When HCHO(ads) → HCO(ads) + H(ads) on the Pt(111) surface is calculated with r2SCAN+rVV10//rev-vdW-DF2 (remark: not checked against measurements), the energy of reaction with all species adsorbed separately is -0.68 eV.
We ran RPBE//rev-vdW-DF2 on BF* → B* + F* on Mo(110) (remark: not checked against measurements) and found that its energy of reaction with all species adsorbed separately is 0.55 eV.
When the surface reaction CH3C(O)C(CH)CH2(ads) + O(ads) → CH2C(CH)C(CH2)O(ads) + OH(ads) on Ru(10-11) is calculated with optB88-vdW//rev-vdW-DF2 (remark: not checked against measurements), the energy of reaction with all species adsorbed separately is 0.39 eV.
We ran HSE06-D3(BJ)//r2SCAN+rVV10 on the reaction P (adatom) + Si (top layer) → P (top layer) + Si (adatom) (an adatom's exchange into the top layer) on bare Si0.5Ge0.5(001)-2×1 surface, epitaxially strained to silicon (−2.0%) (cell cross-section 2.36 nm² parallel to the surface) (remark: not checked against measurements; one random arrangement of the alloy) and found that its energy change of the reaction is 0.27 eV and its E_rxn to the product, at the best site located is 0.04 eV.
When c-C5H5(a) → c-[CCHCHCHCH](a) + H(a) on Ir(211) is calculated with RPBE//rev-vdW-DF2 (remark: not checked against measurements), the energy of reaction with all species adsorbed separately is 0.51 eV.
When the reaction [C8H17S]* + MoCl5 → Cl* + [C8H17S]MoCl4 at a full inhibitor layer of 1-octanethiol (bound by OctSH + OH* → C8H17S* + H2O; 4.5 per nm²), less one molecule per cell, on amorphous Al2O3 surface bearing 7.2 OH groups per nm² (cell footprint 1.11 nm²) is calculated with optB88-vdW//r2SCAN+rVV10 (remark: not checked against measurements; in the adsorbed product the ligand only bridges to the surface; one patch of a glass that a learned potential made; the slab has a lower form), the ΔEr for forming the adsorbed products from the non-interacting reactants is -1.41 eV.
When CCN* → C2* + N* on Al/Rh-terminated RhAl(110) is calculated with RPBE//rev-vdW-DF2 (remark: not checked against measurements), the energy of reaction with all species adsorbed separately is 0.43 eV.
When the reaction [CH3O3S]* + Ru(tmm)(CO)3 → [CH3O3S]Ru(tmm)(CO)2* + CO (Ru(tmm)(CO)3 = tricarbonyl(trimethylenemethane)ruthenium) at a full inhibitor layer of methanesulfonic acid (bound by MeSO3H → CH3SO3* + ½ H2; 5.4 per nm²) on clean Cu(111) (cell footprint 1.48 nm²) is calculated with rev-vdW-DF2//r2SCAN+rVV10 (remark: not checked against measurements; the reference layer relaxed to a lower form), the ΔEr for forming the adsorbed products from the non-interacting reactants is 1.03 eV and the overall reaction energy, separated reactants to separated products is 1.20 eV.
We ran optB88-vdW//rev-vdW-DF2 on the reaction Sc(acac)2* + H* → Sc(acac)* + Hacac* on Sc/Si-terminated ScSi(010) (axes c < a < b) (Hacac: acetylacetone (enol), acac: acetylacetonate) (remark: this method puts whole depositions too far uphill; the program warned about an electronic state) and found that its energy of reaction with all species adsorbed separately is 2.77 eV.
When the reaction BH2* → BH* + H* (decomposition of an adsorbed fragment; the group's H moves to a surface Si atom that is three or more bonds from its site, and its B atom bonds to a surface Si atom that is two bonds from its site) at the two atoms of one dimer (Si-BH2 and Si-H) on otherwise clean 2×1-reconstructed Si(001) under an in-plane strain of −3.0% (cell cross-section 2.22 nm² parallel to the surface) is calculated with RPBE//r2SCAN+rVV10 (remark: not checked against measurements; the surface rearranged as it relaxed), the E_rxn to the product, at the best site located is -0.63 eV.
When the reaction CH3CC* + O* → CH2CC* + OH* on Ni(111) is calculated with r2SCAN+rVV10//rev-vdW-DF2 (remark: not checked against measurements), the energy of reaction with all species adsorbed separately is 0.16 eV.
When *MoF6 + *H → *MoF5 + *HF on MoSi2(10-11) (hexagonal, Si-terminated) is calculated with rev-vdW-DF2 (remark: this method puts whole depositions too far uphill; the surface itself rearranges), the energy of reaction with all species adsorbed separately is 0.51 eV.
When the reaction O-H* + Hf(NMe2)4 → O-Hf(NMe2)3* + HNMe2 (Hf(NMe2)4 = tetrakis(dimethylamido)hafnium) at a full inhibitor layer of trimethoxy(propyl)silane (bound by Si(nPr)(OMe)3 + H* → SiC5H13O2* + CH4O; 1.6 per nm²), less one molecule per cell, on amorphous Ta2O5 surface bearing 4.7 OH groups per nm² (cell footprint 1.27 nm²) is calculated with rev-vdW-DF2//r2SCAN+rVV10 (remark: not checked against measurements; one patch of a glass that a learned potential made; the slab has a lower form), the ΔEr for forming the adsorbed products from the non-interacting reactants is -2.49 eV and the overall reaction energy, separated reactants to separated products is -1.62 eV.
We ran r2SCAN+rVV10 on the etch step (*Ge)(*GeH)2GeCl + HCl(g) → (*Ge)(*GeH)GeCl2 + *GeH2 (HCl breaking the Ge-Ge chain bond) on Ge(110), with one H on each top Ge atom (1.36 nm² cell) (remark: not checked against measurements) and found that its reaction energy ΔEr (product relative to isolated reactants) is 1.01 eV.
When the reaction Mo(NH3)(CO)3* → Mo(CO)3* + NH3* on Mo/N-terminated β-Mo2N(001) is calculated with r2SCAN+rVV10//rev-vdW-DF2 (remark: this method puts whole depositions too far uphill; the program warned about an electronic state), the energy of reaction with all species adsorbed separately is 0.21 eV.
When the reaction Cl* + H* → HCl(g) (recombinative desorption) at the two atoms of one dimer (Si-Cl and Ge-H) on otherwise H-covered Si(001)-2×1 (2.36 nm² cell) is calculated with ωB97M-V//r2SCAN+rVV10 with a CCSD(T) cluster correction (remark: not checked against measurements), the ΔE to the non-interacting products (reaction energy) is 2.70 eV.
We ran r2SCAN+rVV10//rev-vdW-DF2 on SiHF3* → SiHF2* + F* on the Si-terminated C54-TiSi2(111) surface (remark: not checked against measurements; a pose with a barely broken bond is lower) and found that its energy of reaction with all species adsorbed separately is 0.15 eV.
When the reaction Sc(acac)* → Sc* + acac* on Al/Sc-terminated Al3Sc(111) (acac: acetylacetonate) is calculated with RPBE//rev-vdW-DF2 (remark: this method puts whole depositions too far uphill), the energy of reaction with all species adsorbed separately is 1.90 eV.
We ran optB88-vdW//rev-vdW-DF2 on the dissociation step *Rh(CO)4 → *Rh(CO)3 + *CO on O/Rh(111) with 4.0 O atoms per nm² already on the surface (1.01 nm² of surface per periodic cell) (remark: this method puts whole depositions too far uphill; a ligand is bound by another atom than usual; the layer rearranges into a higher form than its reference, and a lower one may exist; the search may have missed a lower arrangement of the layer) and found that its energy of reaction with all species adsorbed separately is -0.43 eV.
When the formation of SiI* and Me-amd* from SiIN(C(CH3)(NCH3))(CH3)* on the Si-terminated (011) facet of RhSi in the MnP structure (indexed with b < a < c) (Me-amd: N,N'-dimethylacetamidinate) is calculated with rev-vdW-DF2 (remark: not checked against measurements), the energy of reaction with all species adsorbed separately is 0.42 eV.
We ran rev-vdW-DF2 on Ta(CH3)3Cl* → Ta(CH3)3* + Cl* on the Al-terminated Al3Ta(110) surface (remark: this method puts whole depositions too far uphill) and found that its energy of reaction with all species adsorbed separately is 0.33 eV.
We ran RPBE//rev-vdW-DF2 on the reaction CH3NH2* → CH3NH* + H* on W(110) (remark: not checked against measurements) and found that its energy of reaction with all species adsorbed separately is -0.65 eV.
When the reaction [CH3O]* + Hf(NMe2)4 → NMe2* + [CH3O]Hf(NMe2)3 (Hf(NMe2)4 = tetrakis(dimethylamido)hafnium) at a full inhibitor layer of trimethoxy(propyl)silane (bound by Si(nPr)(OMe)3 → SiC5H13O2* + CH3O*; 1.7 per nm²), less one molecule per cell, on bare TiN(100) (1.78 nm² cell) is calculated with rev-vdW-DF2//r2SCAN+rVV10 (remark: not checked against measurements), the overall reaction energy, separated reactants to separated products is -0.05 eV.
We ran rev-vdW-DF2 on the reaction TiCl4* + H* → TiCl3* + HCl* on Al-terminated Al3Ti(110) (remark: this method puts whole depositions too far uphill) and found that its energy of reaction with all species adsorbed separately is 1.73 eV.
When the reaction CH3* + H* → CH2* + H2(g) (elimination from an adsorbed fragment; the group's H leaves with the other site's H, and its C atom bonds to that site) at two neighbouring top atoms (Si-CH3 and Si-H) on otherwise hydrogen-terminated 4H-SiC(0001) surface (calculated in a cell of 0.98 square nanometers) is calculated with HSE06-D3(BJ)//r2SCAN+rVV10 (remark: not checked against measurements), the E(separated products) − E(initial state) is 2.77 eV, the reaction energy (to the adsorbed products, before desorption) is 2.70 eV and the E_des of the gas-phase product is 0.07 eV.
When the surface reaction Mo(CH3C(CH2)(CH3)N)(ads) → Mo(ads) + CH3C(CH2)(CH3)N(ads) on Mo5Si3(110) (Si termination) is calculated with rev-vdW-DF2 (remark: this method puts whole depositions too far uphill), the energy of reaction with all species adsorbed separately is 0.39 eV.
When the reaction Si-O + HF → Si-F + H-O of one molecule with one Si-O bond in amorphous SiO2 of low density (at one 1.62 Å bond picked for a low transition state, with the attacked Si bonded to 4 O, and the leaving O to 2 Si at an angle of 129° to the bond) is calculated with r2SCAN+rVV10 (remark: this method missed its lab check on reaction energies; the glass is a bond-switching model; the attacked bond doesn't fully break), the E(product) − E(empty glass) − E(free molecule) is -0.09 eV.
When CH2CCH* → CH2* + CHC* over the Si-terminated (011) facet of IrSi (b < a < c) is calculated with RPBE//rev-vdW-DF2 (remark: not checked against measurements), the energy of reaction with all species adsorbed separately is 0.40 eV.
When the reaction Si-O + H2O → Si-OH + H-O of one molecule with one Si-O bond in amorphous-phase ZrSiO4 (single typical site, bond length 1.67 Å, target Si coordination: 4 O, leaving O coordination: 1 Si and 2 Zr, angles to the bond at O: 126°, 129°) is calculated with r2SCAN on r2SCAN+rVV10 geometries (remark: the same calculation in r2SCAN+rVV10 missed its lab check on reaction energies; a learned potential made the glass; other bonds change too; the search is unsure in glasses with a metal; the attacked bond doesn't fully break), the E(product) − E(empty glass) − E(free molecule) is 0.32 eV.
When CHNH2* → CHNH* + H* on the Si-terminated TaSi2(10-12) surface is calculated with RPBE//rev-vdW-DF2 (remark: not checked against measurements; the surface itself rearranges), the energy of reaction with all species adsorbed separately is -0.20 eV.
We ran r2SCAN+rVV10 on the reaction N-H* + MoO2Br2 → N-MoO2Br* + HBr on AlN(0001), with NH2 on three in four of the top Al atoms and NH3 on the rest (1.00 nm² cell) (remark: not checked against measurements; the polar slab has an unscreened field) and found that its overall reaction energy, separated reactants to separated products is 0.28 eV.
When the reaction SiOC(CH3)(CHC(CH3)(O))* → acac* + Si* on Co(0001) (acac: acetylacetonate) is calculated with r2SCAN+rVV10//rev-vdW-DF2 (remark: not checked against measurements), the energy of reaction with all species adsorbed separately is 0.04 eV.